optB86b-vdW run on AuSb₁₆F₄₇ in P1, NSP calculation finished: density = 4.82 g/cm³
DFT-PBEsol run on Y13C62 in P-1 finished: volume = 11.3 Å³/atom